DFT results

r2SCAN+rVV10 run on Sb2O3 [I41cd] finished: enthalpy of formation = -1.33 eV per atom [expt.: Sb2O3 (phase not stated): formation enthalpy -708.8 kJ/mol (298 K)]
r2SCAN+rVV10 run on Na4O4H2 [#64] finished: calculated density = 2.08 g/cm^3, formation energy ΔEcp relative to the most competing phases = 55 meV/atom, cohesive energy = 3.38 eV per atom
r2SCAN+U run on OsNiLiO4 [#74] finished: maximum local magnetic moment = 1.61 Bohr magnetons, magnetisation μ0M = 0.14 T, magnitude of the spin polarisation P at the Fermi energy = 18 %, min(E_non-FM) − EFM = -86 meV per magnetic atom
r²SCAN run on BiBa2At [#166] finished: mean atomic volume = 49.0 Å3/atom
r²SCAN run on kotoite-type manganese orthoborate finished: maximum local magnetic moment = 4.20 Bohr magnetons, magnetisation μ0M = 0.00 T, min(E_non-FM) − EFM = -35 meV per magnetic atom
r²SCAN run on LiNdS2 [R-3m] (remark: 4f moments left out) finished: magnetic moment per atom = 0.00 Bohr magnetons per atom
r²SCAN run on RhAsO4 [#109] finished: enthalpy of formation = -1.11 eV per atom
r2SCAN+U+rVV10 run on spherocobaltite (cobaltous carbonate) finished: maximum altermagnetic splitting ΔE_max = 0.34 eV, mean altermagnetic band splitting = 0.052 eV, energy of the lowest non-altermagnetic order relative to the lowest altermagnetic order = 2.7 meV per magnetic atom
r²SCAN run on Fe3Na2O4N [#4] finished: computed minimum direct energy gap = 1.60 eV
r2SCAN+U run on NaTi2O4 [P21/m] (remark: the magnetic order is undecided) finished: magnetic moment per atom = 0.14 Bohr magnetons per atom
GGA-PBE run on MoGd2O5 [#12] finished: enthalpy of formation = -2.92 eV per atom
r²SCAN run on U4Ru7Ge6 [Im-3m] finished: magnetic moment per atom = 0.39 Bohr magnetons per atom
r²SCAN run on BiAu2Cs2 [#15] finished: enthalpy of formation = -0.43 eV per atom
r²SCAN run on RhK4O4 [#87] finished: enthalpy of formation = -1.33 eV per atom
r2SCAN+rVV10 run on Cu2ZnSiS4 [Pmn21] finished: calculated density = 4.09 g/cm^3, formation energy ΔEcp relative to the most competing phases = -16 meV/atom, cohesive energy = 4.06 eV per atom [expt.: density 3.968 g/cm³ (wurtz-stannite, 300 K, X-ray)]
r²SCAN run on Ni2GdAs2 [#129] (remark: the magnetic order is undecided) finished: maximum local magnetic moment = 7.06 Bohr magnetons, magnetisation μ0M = 0.00 T, magnitude of the spin polarisation P at the Fermi energy = 0.0 %, min(E_non-FM) − EFM = -3 meV per magnetic atom